Calculated properties

[r²SCAN+rVV10] GaAs (100) with a BaMoO4 (001) overlayer: work of separation (WoS) = 0.757 J/m^2, interface dipole barrier = -1.49 eV
[r2SCAN meta-GGA] a-MgTiO3 on a 4H-SiC substrate (remark: a learned potential made the glass): volumetric mass density of the gate dielectric = 3.36 g cm⁻³, insulator's high-frequency relative permittivity ε∞ = 3.92
[r²SCAN+rVV10] HgCdTe2 (100) [zincblende (110)] with a CsCl (110) overlayer: work of separation (WoS) = 0.216 J/m^2, closest atomic contact across the interface = 2.62 Å, interface dipole barrier = -1.26 eV
[r²SCAN with HSE06 band edges] CaIr in contact with a-ZrO2 (remark: a learned potential made the glass; doubtful): p-SBH = 4.31 eV
[r²SCAN+rVV10 with HSE06 band edges] HgF2 (100)/CaO (100) heterointerface, fit 2: valence band offset of HgF2 with respect to CaO = -1.33 eV, conduction band offset of HgF2 with respect to CaO = -4.15 eV
[r²SCAN+rVV10] Ba3W2O9 (11-20) with a triclinic HfZrO4 (110) [baddeleyite (110)] overlayer: work of separation (WoS) = 0.863 J/m^2, closest atomic contact across the interface = 2.08 Å, interface dipole barrier = 1.79 eV
[r²SCAN+rVV10 with HSE06 band edges] SnF3 (100)/LiBr (100) heterointerface: valence band offset of SnF3 with respect to LiBr = -1.15 eV, conduction band offset of SnF3 with respect to LiBr = -3.31 eV
[r²SCAN+rVV10] ZnSe (100) with a SrTiN2 (001) overlayer, fit 2: work of separation (WoS) = 1.25 J/m^2, closest atomic contact across the interface = 1.93 Å, interface dipole barrier = -2.13 eV
[r2SCAN meta-GGA] LiBaAlF6 [P2_1/c]: mass per unit volume = 4.12 g cm⁻³, decomposition energy ΔEd (compound minus competing phases) = -2 meV per atom, cohesion energy = 5.26 eV/atom
[r²SCAN+rVV10] rhombohedral LaAlO3 (10-14) with a ScPdSb (110) overlayer: work of separation (WoS) = 1.03 J/m^2, closest atomic contact across the interface = 2.01 Å, interface dipole barrier = 0.784 eV
[r²SCAN+rVV10 with HSE06 band edges] cubic BN (110) covered by LiGa (110) (remark: this method failed a lab check: a barrier's change between two metals on one substrate): n-SBH = 2.83 eV, p-SBH = 2.97 eV
[HSE06 with spin–orbit coupling] GaAs/GaAsP (50% P) heterojunction, strained to GaAs (001): conduction band offset of GaAs0.5P0.5 with respect to GaAs = 0.285 eV, valence band offset of GaAs with respect to GaAs0.5P0.5 = 0.144 eV, calculated band gap Eg of GaAs = 1.30 eV, calculated band gap Eg of GaAs0.5P0.5 = 1.73 eV
[HSE06 with spin–orbit coupling] Al0.125Ga0.875As/Al0.8125Ga0.1875As on GaAs(001): conduction band offset of Al0.8125Ga0.1875As with respect to Al0.125Ga0.875As = 0.125 eV, valence band offset of Al0.125Ga0.875As with respect to Al0.8125Ga0.1875As = 0.403 eV, calculated band gap Eg of Al0.125Ga0.875As = 1.44 eV, calculated band gap Eg of Al0.8125Ga0.1875As = 1.97 eV
[r²SCAN+rVV10] Pa-3 RuSe2(100) on I-42d MgSiAs2(001): work of separation (WoS) = 1.48 J/m^2, closest atomic contact across the interface = 2.35 Å, interface dipole barrier = -0.0348 eV
[r²SCAN+rVV10] BaZnO2 (0001) with a Pd2B (101) overlayer (remark: this method failed a lab check: work of separation): work of separation (WoS) = 2.13 J/m^2
[r2SCAN meta-GGA] Ni3Si/SiGe (110) Schottky junction: interface energy per unit area = 0.958 J/m^2